{"formula": "O49Ta2Ti22", "sg": "Pmm2, no. 25", "xc": "r2SCANh", "net spin moment [μB/atom]": 0.00}
{"formula": "Na2SeS4", "sg": "P21/c", "xc": "HSE06+D3", "net spin moment [μB/atom]": 0.00}
{"formula": "Cu6KO8", "sg": "P42/nmc, no. 137", "xc": "r2SCAN", "remark": "the magnetic order is undecided", "net spin moment [μB/atom]": 0.00}
{"formula": "Ge3Zr5", "sg": "P63/mcm, no. 193", "xc": "r2SCAN", "net spin moment [μB/atom]": 0.00}
{"formula": "BiTaW4", "sg": "P4/nmm, no. 129", "xc": "r2SCAN", "net spin moment [μB/atom]": 0.00}
{"formula": "Mg3Se5Sr2", "sg": "R-3m, no. 166", "xc": "r2SCAN+rVV10", "net spin moment [μB/atom]": 0.00}
{"formula": "Rb5AgP2", "sg": "Immm", "xc": "r2SCAN", "net spin moment [μB/atom]": 0.00}
{"formula": "CaGeIn3N5", "sg": "C2221, no. 20", "xc": "r2SCAN", "net spin moment [μB/atom]": 0.00}